DFT results

Task: estimate the PBEsol on r²SCAN geometries result for Y in solid solution in Hf in P63/mmc (remark: the same calculation in r2SCAN missed its lab check on differences between solutes).
Answer: Q_vac (equilibrium, from the most stable site) 3.15 eV

Q: What does RPBE on r²SCAN geometries give for Cu in solid solution in Al in Fm-3m (remark: the same calculation in r2SCAN missed its lab check on differences between solutes)?
A: The Q_vac (equilibrium, from the most stable site) is 1.09 eV.

Q: What does r²SCAN give for Fe in solid solution in Au in Fm-3m (remark: this method missed its lab check on differences between solutes)?
A: The Q_vac (equilibrium, from the most stable site) is 1.06 eV.

Task: estimate the RPBE on r²SCAN geometries result for Os in solid solution in Cu in Fm-3m (remark: the same calculation in r2SCAN missed its lab check on differences between solutes).
Answer: Q_vac (equilibrium, from the most stable site) 2.39 eV

Task: estimate the PBEsol on r²SCAN geometries result for Sc in solid solution in Os in P63/mmc (remark: the same calculation in r2SCAN missed its lab check on differences between solutes).
Answer: Q_vac (equilibrium, from the most stable site) 6.27 eV